Relaxed structures from a DFT study of interstitial Ga near the interface of amorphous HfO2 on amorphous In3GaZn2O8

They can include metastable forms and reference structures, such as a clean host or a free molecule. Learned potentials proposed many of the starting structures, and made any amorphous part.

A periodic cell (Ga21Hf80In60O320Zn40, charge +2, net moment 1 μB), relaxed in HSE06:
521
Lattice="11 11 0 -11 11 0 0 0 26.6804" pbc="T T T"
O 5.894 8.344 0.14
In 1.626 9.529 0.1
Ga 2.424 6.746 0.164
In 1.652 20.188 0.209
O 4.318 16.645 0.261
O 3.338 8.351 0.424
O 5.061 10.948 0.503
O -6.181 11.02 0.559
O -7.588 8.186 0.655
Ga 0.65 3.877 0.793
O 3.573 5.494 0.772
O 0.823 7.333 0.811
Ga 0.756 15.021 0.763
In -1.442 1.66 0.885
O -0.588 5.325 0.919
O -0.556 16.33 0.927
In -1.436 12.793 0.96
O 0.725 2.034 1.108
O 0.346 18.714 1.082
Zn -6.089 12.829 1.215
Zn 5.075 12.805 1.152
O -3.992 5.261 1.386
Zn -4.083 7.335 1.374
O -3.605 9.616 1.401
O -2.041 7.349 1.529
Zn 6.862 7.347 1.536
O 7.493 9.667 1.483
O -4.082 16.275 1.514
O -2.197 18.296 1.581
In -1.504 9.42 1.796
O 0.615 10.014 1.836
In -1.387 20.33 1.802
In -6.189 9.393 1.87
In 4.769 9.374 1.887
O 0.504 13.525 1.891
O 0.701 21.1 1.907
O 1.894 15.942 1.984
In 3.645 17.406 2.032
In 1.776 11.897 2.143
Zn -3.833 11.344 2.265
In -9.196 11.858 2.319
In -2.169 5.181 2.354
Ga 0.585 6.225 2.381
Zn 7.205 11.328 2.44
In -2.154 16.254 2.388
Ga 0.7 17.369 2.353
O 1.342 4.491 2.47
O -1.804 11.396 2.502
O 9.243 11.361 2.494
O 3.535 13.042 2.467
O -4.575 13.152 2.542
O 6.52 13.255 2.503
Zn -5.057 14.982 2.488
Zn 5.96 15.088 2.509
O -7.458 12.991 2.643
O -5.631 7.518 2.688
O -1.637 3.163 2.756
In 3.673 6.079 2.766
O -1.889 14.194 2.792
O 5.26 7.459 2.852
O 3.027 10.253 2.873
O -7.903 10.227 2.985
O 1.993 7.141 3.192
O 2.112 18.213 3.217
Zn 3.023 14.723 3.314
O 4.571 15.965 3.437
O -5.186 10.506 3.503
O 5.709 10.562 3.516
O -0.627 5.989 3.718
In 1.467 9.075 3.678
O -0.508 16.92 3.662
In 1.501 20.063 3.707
Zn 4.174 11.691 3.833
O -6.291 15.652 3.815
O -0.785 9.067 3.871
Zn -6.734 11.52 3.903
O -0.736 20.083 3.903
Zn -3.255 13.371 4.009
Zn 7.893 13.446 3.958
In -0.023 14.366 3.992
In 0.111 3.635 4.074
O 0.701 1.429 4.158
O -3.208 5.547 4.189
O 0.693 12.216 4.213
Zn -7.575 14.156 4.194
O -3.081 16.627 4.316
In -1.063 11.088 4.546
In 10 11.157 4.494
In -5.287 6.527 4.638
In -1.831 7.394 4.718
In -1.711 18.373 4.724
In 5.905 6.58 4.806
O 7.33 8.122 4.826
O 1.844 14.88 4.812
O -3.781 8.035 4.89
O 8.023 11.648 4.908
O -3.004 11.631 4.981
O 1.91 3.719 5.249
In 6.638 9.932 5.331
In -4.37 9.89 5.359
O -7.453 12.432 5.426
O 3.47 12.252 5.473
O 3.824 6.857 5.603
O -1.182 3.74 5.654
O 1.818 9.135 5.702
O -3.911 14.08 5.724
O 7.094 14.068 5.66
O -1.165 14.631 5.67
O 3.828 17.892 5.68
O 1.823 20.162 5.731
Ga -2.946 4.659 5.857
Ga -2.852 15.61 5.901
In 1.538 12.193 6.229
In -9.461 12.455 6.224
In 2.602 16.238 6.217
O 4.736 9.673 6.311
O -6.327 9.78 6.253
O -4.71 5.483 6.35
In 2.644 5.292 6.45
Ga 3.355 8.43 6.502
Ga -7.649 8.458 6.523
O -0.296 11.047 6.514
O 10.767 11.165 6.457
O -4.628 16.503 6.47
O -1.151 7.979 6.571
O -1.1 18.986 6.586
Ga 4.251 11.372 6.911
Ga -6.76 11.461 6.915
In 7.624 12.419 6.943
Zn 5.506 14.574 6.88
Zn 0.333 9.159 6.984
In -3.374 12.397 6.995
Zn -5.427 14.616 6.988
Zn 0.333 20.252 6.96
O -3.598 10.338 7.232
O 7.443 10.359 7.2
O -2.213 5.358 7.435
O -5.437 12.587 7.431
O 5.557 12.555 7.379
O 3.821 15.227 7.496
O -2.112 16.326 7.453
O 1.033 16.538 7.477
O 3.9 4.272 7.641
O 0.985 5.587 7.555
In -0.461 4.037 7.698
In -0.387 14.983 7.697
O -8.312 11.396 7.835
O 2.716 11.268 7.881
O 0.872 13.262 7.923
O 0.834 2.348 7.985
Ga -1.878 7.084 7.963
Ga -1.823 18.066 7.962
O -1.927 2.319 8.057
O -1.906 13.297 8.086
Zn -4.632 6.05 8.167
O 2.851 8.088 8.243
O -8.13 8.142 8.277
Zn -4.582 17.047 8.283
In 10.35 11.628 8.549
In -0.659 11.575 8.572
O -3.494 7.569 8.755
O 6.331 15.075 8.802
O -3.43 18.566 8.767
O 0.494 20.808 8.846
O 0.493 9.756 8.862
O -4.622 15.074 8.889
Zn 1.485 17.751 8.972
Zn 1.468 6.761 9.063
In -3.976 9.681 9.13
In 7.048 9.67 9.096
O -0.623 7.037 9.31
O -0.569 18.032 9.311
Zn 5.421 12.323 9.403
Zn 2.146 12.936 9.367
Zn -8.859 12.994 9.39
In -8.364 9.845 9.5
In 2.638 9.79 9.511
Zn -5.571 12.319 9.453
In 4.3 15.47 9.543
O -6.04 10.396 9.585
O 5 10.39 9.561
In 4.367 4.469 9.69
O -1.945 10.039 9.74
O 9.063 10.052 9.723
O -3.7 12.197 9.723
O 7.289 12.236 9.711
In -2.995 3.35 9.753
O -0.993 4.253 9.802
O -5.738 6.416 9.821
In -2.934 14.33 9.77
O -0.946 15.241 9.807
O 5.315 6.42 9.909
O -6.994 13.456 9.931
O 3.994 13.458 9.893
O 2.654 16.666 10.244
O 2.688 5.688 10.295
Ga -0.504 8.807 10.272
Ga -0.478 19.826 10.258
O -0.564 1.218 10.512
O -0.561 12.208 10.52
O 1.302 8.042 10.724
O 2.325 11.449 10.735
O -8.684 11.475 10.73
O 1.338 19.062 10.701
Ga -1.226 5.92 10.795
Ga -1.186 16.919 10.796
In -4.013 7.063 10.994
In 7.044 7.081 11.057
In 3.763 18.219 11.08
O 1.66 2.99 11.21
O -3.01 5.275 11.168
In 3.815 7.2 11.182
O -4.381 9.088 11.165
O 6.637 9.091 11.151
In 8.539 11.579 11.232
O 1.66 13.968 11.202
O -2.967 16.28 11.196
O -1.862 7.674 11.347
In -2.45 11.569 11.262
O -1.822 18.682 11.345
O 3.558 9.161 11.547
Ga 5.153 10.141 11.529
In -0.39 3.045 11.574
O -7.453 9.163 11.585
Ga -5.861 10.138 11.567
In -0.376 14.038 11.592
O -2.488 2.703 11.761
Zn -10.236 11.399 11.843
Zn 0.77 11.389 11.845
O -2.477 13.695 11.775
In -7.435 12.924 11.948
In 3.565 12.929 11.932
O 4.072 4.097 12.105
In 2.04 4.806 12.129
O -0.203 9.703 12.099
O 4.041 15.076 12.105
In 2.036 15.802 12.109
O -0.181 20.704 12.089
O -0.124 5.248 12.169
O -5.575 11.893 12.236
O 5.425 11.887 12.217
O -0.117 16.24 12.18
O -5.622 6.782 12.529
O 5.433 6.776 12.603
In 1.32 8.347 12.795
In 1.345 19.34 12.782
Zn -2.957 4.214 12.891
Zn -2.941 15.21 12.912
O -2.936 10.709 13.039
O 8.066 10.703 13.005
O -0.158 1.544 13.149
In -1.887 8.807 13.097
In -1.852 19.815 13.105
O 2.617 6.63 13.191
O -0.169 12.523 13.158
O 2.579 17.599 13.197
Ga 5.013 5.106 13.285
Ga 4.959 16.131 13.253
O -8.379 12.017 13.574
O 2.627 12.012 13.58
O -5.796 9.873 13.691
O 5.2 9.864 13.673
O -4.594 15.081 13.818
O 6.387 15.139 13.779
O -0.301 7.509 13.864
O -0.285 18.509 13.866
O 1.248 3.963 13.969
Zn -5.145 8.059 13.982
O 1.236 14.955 13.96
O -3.285 7.752 14.097
O 7.747 7.775 14.126
Zn 5.887 8.079 14.052
Hf -4.636 11.428 14.225
Hf 6.367 11.417 14.183
Zn -7.629 10.375 14.348
O -1.804 4.61 14.401
Hf -0.032 5.597 14.362
Zn 3.387 10.377 14.361
O -1.802 15.617 14.423
Hf -0.024 16.602 14.381
Hf 1.198 2.049 14.689
O -8.77 8.78 14.675
O 2.22 8.793 14.686
Zn -1.217 11.771 14.7
Zn 9.8 11.752 14.669
Hf 1.191 13.059 14.672
O 4.326 5.308 15.01
O 4.318 16.322 14.998
O -5.799 12.931 15.117
O 5.22 12.946 15.059
Hf 3.159 6.999 15.322
O -10.495 10.984 15.383
O 0.5 10.996 15.402
O 8.088 11.45 15.354
O -2.919 11.463 15.401
Hf 3.125 18.009 15.355
Zn -2.725 6.735 15.565
Zn -2.726 17.73 15.593
O -0.556 2.452 15.656
O -6.113 7.987 15.683
O 4.874 8.024 15.721
O -0.555 13.47 15.668
Hf 5.83 14.928 15.737
O 1.485 5.967 15.817
Hf -5.179 14.891 15.789
O 1.48 16.927 15.849
O -1.003 5.965 16.239
O -5.127 10.779 16.206
O 5.868 10.78 16.185
O -8.532 13.391 16.243
O 2.47 13.392 16.221
O -7.88 10.727 16.303
O 3.149 10.707 16.348
O 7.491 13.821 16.34
O -1.005 16.967 16.267
Hf -1.748 3.876 16.411
O -4.05 5.467 16.383
O -3.521 13.809 16.402
Hf -1.759 14.888 16.436
O -4.052 16.449 16.402
Hf 1.351 9.754 16.642
Hf -9.645 9.77 16.683
Hf 4.345 12.261 16.794
Hf -6.661 12.208 16.867
O 7.61 7.938 17.103
O -3.361 7.952 17.064
Hf -5.192 8.937 17.213
O 2.505 7.837 17.294
Hf 5.819 8.989 17.283
Hf -3.22 11.916 17.331
Hf 7.8 11.931 17.263
O 4.68 14.427 17.321
O 2.496 18.853 17.303
O -0.204 19.304 17.342
O -0.202 8.297 17.36
O -6.332 14.411 17.375
O 0.145 4.131 17.577
Hf 0.593 6.399 17.622
O 9.482 10.696 17.639
O 0.098 15.122 17.616
O -1.508 10.695 17.657
Hf 0.627 17.436 17.658
Hf 2.017 3.315 17.921
Hf 1.969 14.319 17.901
O -1.772 2.084 18.239
O -2.352 4.672 18.188
O -2.397 15.662 18.231
Hf -3.916 6.028 18.346
Hf -1.962 8.828 18.335
O -5.068 12.28 18.344
O 5.944 12.308 18.265
O -1.773 13.073 18.277
Hf -1.948 19.827 18.314
O 5.264 7.339 18.393
O -5.688 7.397 18.449
Hf -3.952 17.029 18.374
O -6.507 9.908 18.535
O -3.774 10.04 18.536
O 7.247 10.088 18.516
O 1.34 10.621 18.487
O -9.723 10.715 18.477
O 3.367 12.909 18.65
O 2.167 5.21 18.701
O -7.651 12.891 18.7
O 2.152 16.177 18.706
O 4.598 9.803 18.755
O 0.871 2.156 19.128
O 0.891 13.107 19.088
Hf 3.48 8.069 19.161
Hf -0.494 11.561 19.226
Hf -0.556 0.568 19.256
Hf -0.936 3.678 19.417
Hf -7.429 8.171 19.366
Hf 5.205 14.005 19.38
Hf -0.988 14.683 19.441
O -5.028 15.828 19.418
O 6.056 15.763 19.362
O -0.33 5.868 19.505
O -2.636 7.19 19.476
Hf -5.774 13.999 19.458
O -0.362 16.896 19.514
O -2.714 18.229 19.551
O 1.425 7.726 19.729
O 1.465 18.723 19.756
O -0.902 20.451 19.899
O -0.986 9.515 19.994
Hf -5.135 10.718 20.043
Hf 2.58 11.63 20.04
Hf 6.213 11.021 20.129
Hf -8.544 11.69 20.115
O 6.782 13.232 20.466
O -4.201 13.426 20.538
Hf 1.5 5.77 20.615
O 3.61 6.625 20.585
Hf 1.504 16.791 20.62
O 3.605 17.575 20.603
O -1.18 2.003 20.699
O -2.331 4.482 20.68
O 2.915 9.628 20.714
O 4.526 12.063 20.714
O -1.144 12.905 20.718
O -8.338 9.721 20.751
O -6.519 12.048 20.759
O -2.318 15.502 20.751
O -5.968 9.074 20.941
O 0.736 11.149 20.978
O -10.414 11.194 21.022
O 0.468 14.992 21.005
O 0.468 4.028 21.054
Hf -1.709 6.311 21.115
O 7.93 10.827 21.106
O -6.776 14.69 21.132
O 4.291 14.718 21.074
Hf 0.732 9.083 21.159
Hf -1.746 17.358 21.153
Hf 0.629 20.076 21.208
O -3.705 10.645 21.397
O 2.304 12.964 21.615
O 5.792 9.606 21.656
O -8.753 12.935 21.759
O 0.102 6.985 21.888
Hf 7.484 14.404 21.911
O 0.064 17.955 21.897
O -2.997 7.569 22.042
Hf 0.358 13.156 22.042
Hf -3.538 14.463 22.02
Hf 0.26 2.123 22.138
Hf 4.352 5.508 22.134
Hf 4.405 16.534 22.16
O -3.018 18.573 22.248
O -4.578 5.139 22.353
O 2.27 5.687 22.528
O -4.657 16.157 22.488
O 2.258 16.638 22.498
Hf -7.162 9.154 22.607
Hf 3.965 9.308 22.555
Hf -2.815 9.472 22.609
Hf 7.82 9.565 22.564
Hf 4.103 13.241 22.589
O -0.794 9.379 22.741
Hf -6.912 13.183 22.681
O -1.008 20.369 22.683
O 1.956 8.631 22.794
O 1.904 19.55 22.846
O -2.115 5.358 23.019
O 3.982 11.215 23.124
O -2.187 16.297 23.078
O -2.138 2.572 23.221
O -6.234 7.342 23.22
O 4.697 7.376 23.159
O -6.973 11.093 23.158
O 6.162 13.3 23.156
O -4.87 13.338 23.278
O -2.177 13.569 23.297
O 4.003 4.114 23.612
O 4.064 15.106 23.569
O 0.503 0.652 23.741
Hf -3.729 6.514 23.75
Hf 1.297 6.943 23.704
O 0.587 11.684 23.697
O 0.362 14.241 23.792
Hf -3.769 17.47 23.828
Hf 1.299 17.821 23.805
O 0.362 3.201 23.861
O -3.712 8.576 24.232
O 8.398 10.755 24.194
O -2.43 10.853 24.216
O 6.753 8.466 24.442
Hf -1.315 4.206 24.522
Hf -0.624 21.137 24.542
Hf -0.521 10.248 24.604
Hf 7.482 12.688 24.613
O 3.165 13.028 24.572
Hf -1.347 15.167 24.564
O 3.81 9.371 24.708
Hf -3.515 12.642 24.66
O -7.184 9.155 24.792
O -7.693 13.011 24.759
O -0.023 5.931 24.871
O 6.057 11.214 24.876
O -0.124 16.855 24.898
O -5.212 5.806 24.977
O -4.906 11.137 24.973
O 2.772 17.267 25.018
O 2.866 6.511 25.08
O 5.617 5.811 25.2
O 0.603 8.554 25.184
Hf 4.105 11.304 25.237
O 0.471 19.427 25.196
O -3.118 3.542 25.311
Hf 4.751 7.677 25.281
Hf -6.959 11.105 25.268
Hf 1.113 12.91 25.262
Hf 1.009 1.801 25.428
O -2.532 6.203 25.423
Hf -6.534 7.325 25.528
O -3.061 14.448 25.491
Hf 3.76 15.229 25.535
O -2.643 17.112 25.505
Hf 3.766 4.154 25.578
Hf -3.705 9.811 25.993
O 1.919 3.721 26.145
Hf 7.204 9.924 26.129
O 10.553 11.441 26.07
O -1.864 20.015 26.105
O -0.666 3.103 26.172
O -1.686 9.093 26.179
O -8.814 11.1 26.178
O -0.119 11.466 26.181
O -0.494 14.039 26.19
O 2.034 14.552 26.238
Zn -4.381 4.583 26.298
Hf -1.009 7.077 26.311
Hf -1.031 18.076 26.329
O 5.173 14.052 26.355
Zn -4.256 15.648 26.372
O -4.993 8.269 26.546
O 2.401 11.46 26.522
O -3.046 11.888 26.599
O 7.832 11.947 26.563
O -5.83 14.266 26.633
